PBEsol+DMFT gives ZrNb4C4 (space group No. 87) (same cell size and shape as Hf4ZrC4) a largest lasting moment of a d shell in the paramagnet of 0.092 μB, a largest instantaneous moment of a d shell of 1.669 μB and a mass enhancement of the quasiparticles of 1.054.

DFT-PBEsol predicts that BaSrZnBi2 (space group Cmc21) (remark: doubtful: the gap is so narrow that the bands may be crossed or inverted) has a theoretical band gap of 0.09 eV.

PBEsol+SOC gives RuPdBaGe2 (space group No. 119) (same cell size and shape as CaPdRuGe2) a density of states within about 0.2 eV of the Fermi level of 0.493 states/eV per atom.

SevenNet-l3i5 (machine-learned potential) predicts that Al4CuTa5 (space group No. 123) has a bulk modulus of 167 GPa.

LMBJ predicts that TaSrSbO6 (space group No. 149) (remark: doubtful) has a hole mass (harmonic mean over directions) of 4.687 m_e.

DFT-r2SCAN gives Co5Cu (space group No. 65) ((100) biaxial strain, ε_∥ = +2.25%, ε_⊥ = 0) a density of states within about 0.2 eV of the Fermi level of 0.698 states/eV per atom, a spin polarisation near the Fermi level of -63.35 %, a largest spin moment on one atom of 2.017 μB and a mean in-plane stress, positive in tension of 8.731 GPa.

GW (G0W0 from PBEsol) gives AuCl3 (space group P21/c) (at 0.5 GPa) a theoretical smallest direct gap of 2.846 eV.

BEEF-vdW gives AlRuCo3Ti3 (space group No. 20) a magnetic moment of 0.24 μB per atom.